{"formula": "As1 Ir1 Te1", "sg": "Pmn2_1, #31", "xc": "r²SCAN", "volume [Å^3/atom]": 21}
{"formula": "Br1 Cl2 K1", "sg": "R-3m, #166", "xc": "PBEsol", "alloy formation enthalpy from the R-3m parent compounds KBr3 and KCl3 [meV per atom]": -74.66}
{"formula": "Cu3 Ga1 O6 Y2", "sg": "C2/m, #12", "xc": "AM05", "me* [m_0]": 0.67}
{"formula": "Ge1 S1 Sc4 Te6", "sg": "P-3m1, #164", "xc": "r2SCAN+rVV10+SOC", "E_f [eV/atom]": -1.2}
{"formula": "Au1 Cu1 Pd2 V6", "sg": "Amm2, #38", "xc": "vdW-DF2", "density of states N(E) averaged over approximately EF ± 0.4 eV [states/eV per atom]": 0.971, "alloy formation enthalpy from the I4mm parent compounds V3PdCu and V3PdAu [meV per atom]": 8.705}
{"formula": "Ga1 Ir1 Li1 Ta1", "sg": "F-43m, #216", "xc": "LMBJ", "directionally averaged hole effective mass (harmonic mean) [m_0]": 0.320}
{"formula": "cubic WSnO4", "xc": "HSE06", "calculated minimum direct energy gap [eV]": 4.978, "measured": "band gap 2.6 eV (β, cubic)"}
{"formula": "Al2 S4 Sr1", "sg": "I422, #97", "xc": "MACE-MPA-0+D3(BJ) (machine-learned potential)", "C44 [GPa]": 30.89, "polycrystalline Poisson's ratio ν (Hill average)": 0.246, "longitudinal wave speed cL in a polycrystal [km s⁻¹]": 5.364, "speed of sound (shear waves, polycrystal) [km s⁻¹]": 3.111, "elastic-constant Debye temperature TD [K]": 362.3}
{"formula": "3R-NbSe2", "sg": "R3m", "case": "-1.5% uniaxial strain along [11-20]", "xc": "optB88-vdW", "remark": "without LO-TO splitting", "highest-frequency Γ mode without LO–TO splitting [cm⁻¹]": 274}
{"formula": "Pd3 Sn4", "sg": "C2/m, #12", "xc": "LDA", "density of states N(E) averaged over approximately EF ± 0.4 eV [states/eV per atom]": 0.390}
{"formula": "Al1 In4 P1 Sb4", "sg": "R3m, #160", "xc": "HISS", "remark": "doubtful", "calculated minimum direct energy gap [eV]": 0.358}
{"formula": "EuAg2GaGe", "sg": "I4mm", "xc": "LDA+U", "volume [Å^3/atom]": 20}
{"formula": "Ca2 Co3 Fe1 Si4", "sg": "C222, #21", "xc": "rVV10", "calculated bandgap [eV]": 0.0}
{"formula": "Br2 H3 I1 S3 Th3", "sg": "Cm, #8", "xc": "HSE06+D3(BJ)", "remark": "doubtful", "directionally averaged hole effective mass (harmonic mean) [m_0]": 0.914}
{"formula": "Cd2 Nb1 O6 Y1", "sg": "R3, #146", "xc": "SevenNet-l3i5+D3(BJ) (machine-learned potential)", "GH [GPa]": 52.02, "VRH-averaged elastic modulus E [GPa]": 139.3, "C11 [GPa]": 242.8, "C12 [GPa]": 133.5, "C13 [GPa]": 105.3, "C33 [GPa]": 163.7}
{"formula": "B2 Ga1 N1 P2", "sg": "P3m1, #156", "xc": "rSCAN", "volume [Å^3/atom]": 12}
{"formula": "In1 N4 Sc2 Y1", "sg": "I-4m2, #119", "case": "(001) in-plane biaxial strain of -1.6%", "xc": "MACE-MPA-0 (machine-learned potential)", "volume [Å^3/atom]": 12}
{"formula": "AlGa4NPAs3", "sg": "Cm", "xc": "r²SCAN", "average Ga nearest-neighbor distance [Å]": 2.115, "average Al nearest-neighbor distance [Å]": 2.343}
{"formula": "Ba6 Se5 Te3 Zr1", "sg": "Fmm2, #42", "xc": "r²SCAN", "me* [m_0]": 0.71}
{"formula": "Cs3Bi2Br9", "sg": "P-3m1", "case": "+3% biaxial strain in the (0001) plane, other dimensions held", "xc": "rev-vdW-DF2", "strain energy per atom [meV per atom]": 6.077, "average in-plane stress (tensile positive) [GPa]": 0.738}
{"formula": "Ca1 Li1 P1", "sg": "P6_3/mmc, #194", "xc": "HSE06", "calculated minimum direct energy gap [eV]": 2.382, "directionally averaged hole effective mass (harmonic mean) [m_0]": 0.286, "GH [GPa]": 44.55, "VRH-averaged elastic modulus E [GPa]": 104.6, "C11 [GPa]": 127.0, "C12 [GPa]": 28.09}
{"formula": "Mo1 O12 Y6", "sg": "R-3, #148", "case": "sheared by +1.5% between the [11-20] and [1-100] axes", "xc": "DD-RSH-CAM+SOC", "calculated bandgap [eV]": 4.8}
{"formula": "Cs2ThSnS4", "sg": "P2/m", "xc": "HSE06", "E_f [eV/atom]": -1.5}
{"formula": "Cd4 Hg1 Se2 Te3", "sg": "R3m, #160", "xc": "HISS", "me* [m_0]": 0.10}
{"formula": "Ca1 Cl1 P1 Sr1", "sg": "P3m1, #156", "xc": "PBEsol", "GH [GPa]": 11.56, "VRH-averaged elastic modulus E [GPa]": 31.42, "C11 [GPa]": 64.31, "C12 [GPa]": 21.51, "C13 [GPa]": 24.53}
{"formula": "Ga2 La1 Si2 Y1", "sg": "P-3m1, #164", "xc": "PBEsol", "remark": "without LO-TO splitting", "highest-frequency Γ mode without LO–TO splitting [cm⁻¹]": 368}
{"formula": "Nb1 Si1 Ti1", "sg": "P-62m, #189", "xc": "PET-OMat-S (machine-learned potential)", "incompressibility [GPa]": 163}
{"formula": "ordered Si0.5Ge2.5N4", "sg": "Cc, #9", "xc": "HSE06", "calculated minimum direct energy gap [eV]": 4.422}
{"formula": "NaHS", "sg": "C2", "xc": "HSEsol", "calculated bandgap [eV]": 4.1}
{"formula": "ordered Cs0.5Rb1.5Se", "sg": "P-4m2, #115", "xc": "PET-OMat-S (machine-learned potential)", "E_f [eV/atom]": -1.1}
{"formula": "Ag1 O2 Sc1", "sg": "P6_3/mmc, #194", "xc": "AM05", "remark": "doubtful: it includes the strain energy of another functional's geometry", "E_f [eV/atom]": -2.3}
{"formula": "β-SrCN2", "case": "under 2 GPa pressure", "xc": "PBEsol", "remark": "doubtful", "average lattice thermal conductivity at room temperature [W m⁻¹ K⁻¹]": 8.973, "lattice contribution to the thermal conductivity normal to the c axis at room temperature [W m⁻¹ K⁻¹]": 8.761, "κL along the c axis at room temperature [W m⁻¹ K⁻¹]": 9.398, "orientation-averaged phonon thermal conductivity at room temperature for isotopically pure material [W m⁻¹ K⁻¹]": 9.001}